* diamond cubic Si (No. 227), substitutional Zn neighboring substitutional Ge ($\mathrm{Zn_{Si}}$–$\mathrm{Ge_{Si}}$), charge +1, spin 3/2, about C3v symmetry, nucleus: Si with 4 Si at 2.36 Å, 5.95 Å from the atom with the most spin, mean of 6 alike: DD-PBE0 on HSE06 geometries (remark: the ground state is unsure; probably depends on the cell's size; sensitive to the k-mesh) net spin on the atom (in its Voronoi cell) 0.031 electrons
* GaP (No. 216), 30° Shockley partial dislocation, Burgers vector 1/6⟨112⟩, line along ⟨110⟩, glide plane (111), core structure: glide set, with its core atoms paired along the line, dipole array with cores 19 Å apart: r²SCAN (remark: not checked against measurements) core energy (core radius b, mean of the Ga and P cores) 0.165 eV/Å, line energy (core, elastic and stacking fault parts, mean of the Ga and P cores) 0.450 eV/Å, prelogarithmic elastic factor 0.147 eV/Å, excess volume per unit length (mean of the Ga and P cores) 1.4 Å³/Å